Relaxed structures from a DFT study of the aqueous cleavage of the Si-N bond of SiF3-N(CH3)SiH3 (a cluster model of SiCN) by H3PO4; 3 further explicit waters

They can include metastable forms and fragments. Learned potentials proposed many of the starting structures.

The reactants' complex (1 C, 3 F, 15 H, 1 N, 7 O, 1 P and 2 Si atoms, singlet), relaxed in B3LYP-D4 in a continuum of water:
30
pbc="F F F"
C 1.019 2.859 1.521
N 1.217 2.004 0.316
Si 0.135 2.346 -1.021
Si 2.34 0.776 0.422
F 3.792 1.326 0.806
F 2.538 -0.022 -0.937
F 2.085 -0.297 1.583
O -1.184 -0.179 1.916
P -1.394 -1.109 0.645
O -1.18 -2.544 1.228
O -0.192 -0.761 -0.289
O -2.733 -0.975 0.018
O -3.075 -1.398 -2.66
O 1.271 -3.091 1.871
O -0.377 -1.367 -2.754
H 0.053 2.639 2.003
H 1.814 2.693 2.263
H 1.042 3.923 1.242
H -1.271 2.091 -0.625
H 0.517 1.516 -2.181
H 0.268 3.787 -1.35
H -1.34 0.77 1.767
H -0.229 -2.776 1.51
H -0.262 -1.02 -1.287
H -3.038 -1.28 -1.678
H -3.481 -2.267 -2.798
H 1.73 -2.233 1.841
H 1.376 -3.401 2.785
H -1.364 -1.402 -2.872
H -0.078 -0.608 -3.28

The products' complex (1 C, 3 F, 15 H, 1 N, 7 O, 1 P and 2 Si atoms, singlet), relaxed in B3LYP-D4 in a continuum of water:
30
pbc="F F F"
C -1.998 -1.053 2.864
N -0.899 -0.351 2.139
Si 0.531 0.213 3.14
Si -0.568 1.665 -0.833
F 0.33 2.936 -1.327
F 0.615 1.361 0.378
F -1.719 2.015 -2.008
O -0.103 -2.125 -2.469
P 0.439 -1.197 -1.335
O 1.965 -1.029 -1.665
O 0.156 -1.774 0.004
O -0.242 0.194 -1.578
O 3.208 0.687 -0.157
O -0.038 -1.173 -4.88
O -1.687 1.752 0.399
H -2.792 -1.299 2.148
H -1.608 -1.973 3.317
H -2.398 -0.397 3.648
H 0.381 1.667 3.327
H 0.407 -0.513 4.42
H 1.756 -0.166 2.42
H -0.66 -0.432 -4.966
H 2.49 -0.376 -1.087
H -0.54 -0.962 1.362
H 2.408 1.154 0.158
H 3.701 1.342 -0.676
H -0.065 -1.746 -3.412
H 0.831 -0.788 -5.081
H -2.602 1.898 0.116
H -1.299 0.469 1.635

An intermediate (1 C, 3 F, 15 H, 1 N, 7 O, 1 P and 2 Si atoms, singlet), relaxed in B3LYP-D4 in a continuum of water:
30
pbc="F F F"
C 0.018 -2.697 1.106
N -0.641 -1.353 1.002
Si -1.778 -1.323 -0.426
Si 0.561 0.177 1.184
F 1.875 -0.726 0.654
F 1.52 1.564 1.365
F 0.79 -0.247 2.782
O 0.905 0.68 -2.838
P 0.515 1.568 -1.61
O 0.115 0.625 -0.449
O 1.864 2.283 -1.166
O -0.559 2.527 -1.979
O 2.363 -1.309 -2.018
O -0.932 1.127 1.741
O -1.989 2.934 0.308
H 0.676 -2.714 1.983
H -0.747 -3.478 1.213
H 0.613 -2.888 0.206
H -2.529 -0.059 -0.451
H -0.999 -1.595 -1.644
H -2.705 -2.45 -0.167
H 1.516 -0.099 -2.594
H -1.237 -1.273 1.835
H 1.986 2.272 -0.19
H 2.278 -1.202 -1.049
H 3.31 -1.209 -2.204
H -1.559 2.856 -0.583
H -0.942 1.406 2.672
H -1.361 1.87 1.154
H -2.927 2.732 0.164

An intermediate (1 C, 3 F, 15 H, 1 N, 7 O, 1 P and 2 Si atoms, singlet), relaxed in B3LYP-D4 in a continuum of water:
30
pbc="F F F"
C 0.169 -2.494 -0.968
N -0.605 -1.923 0.155
Si -0.449 -2.675 1.725
Si -1.642 -0.569 -0.052
F -3.222 -0.687 -0.448
F -1.274 -0.377 -1.721
F -2.084 -0.635 1.618
O -0.177 3.262 0.862
P -0.439 1.868 1.29
O -1.385 1.848 2.555
O 0.829 1.068 1.758
O -1.116 1.038 0.16
O 0.887 1.022 -2.245
O 0.435 3.437 -1.77
O 2.413 0.301 -0.225
H 0.885 -1.769 -1.383
H 0.743 -3.366 -0.625
H -0.487 -2.829 -1.786
H -1.71 -3.275 2.232
H 0.524 -3.786 1.553
H 0.094 -1.777 2.774
H 0.179 3.464 -0.81
H -1.797 0.97 2.692
H 1.467 0.792 1.032
H 0.048 0.502 -2.105
H 1.522 0.732 -1.515
H -0.331 3.778 -2.258
H 0.669 2.045 -2.074
H 3.3 0.698 -0.218
H 2.555 -0.661 -0.205

An intermediate (1 C, 3 F, 15 H, 1 N, 7 O, 1 P and 2 Si atoms, singlet), relaxed in B3LYP-D4 in a continuum of water:
30
pbc="F F F"
C 1.851 -1.829 -2.806
N 1.01 -0.954 -1.957
Si -0.703 -0.895 -2.301
Si 1.717 -0.065 -0.668
F 2.229 1.49 -0.805
F 3.28 -0.61 -0.903
F 1.751 -0.646 0.879
O 0.176 2.512 1.394
P -0.565 1.911 0.182
O -0.527 3.005 -0.944
O -2.064 1.707 0.435
O 0.054 0.596 -0.274
O -0.412 -1.152 2.549
O -2.745 -0.488 1.355
O 0.031 1.316 3.584
H 2.646 -1.261 -3.312
H 2.326 -2.632 -2.221
H 1.236 -2.303 -3.583
H -0.906 -1.788 -3.473
H -1.563 -1.419 -1.211
H -1.204 0.446 -2.693
H 0.111 2.009 2.323
H 0.359 3.313 -1.21
H -2.374 0.753 0.818
H -0.306 -1.966 3.065
H 0.337 -1.129 1.921
H -1.923 -0.831 1.795
H -2.918 -1.099 0.62
H -0.73 1.632 4.097
H -0.175 0.375 3.345

An intermediate (1 C, 3 F, 15 H, 1 N, 7 O, 1 P and 2 Si atoms, singlet), relaxed in B3LYP-D4 in a continuum of water:
30
pbc="F F F"
C 1.851 1.312 0.398
N 1.518 -0.148 0.331
Si 2.993 -1.207 0.513
Si 0.024 -0.675 1.464
F -1.178 -1.254 2.484
F 0.823 -0.053 2.729
F 0.285 -2.186 0.916
O -3.444 0.632 0.19
P -2.055 0.448 -0.493
O -1.841 1.837 -1.167
O -1.932 -0.725 -1.399
O -0.99 0.359 0.669
O 0.212 1.982 -2.704
O -3.907 -1.099 2.036
O 0.62 -0.684 -2.382
H 0.928 1.899 0.329
H 2.511 1.581 -0.437
H 2.354 1.538 1.346
H 3.095 -1.609 1.928
H 2.818 -2.366 -0.382
H 4.153 -0.387 0.108
H -3.678 -0.049 0.92
H -1.019 1.918 -1.78
H -0.323 -0.881 -2.17
H 0.929 2.473 -2.272
H 0.506 1.037 -2.706
H -2.992 -1.249 2.35
H -4.382 -0.726 2.797
H 0.931 -1.385 -2.974
H 1.19 -0.333 -0.64
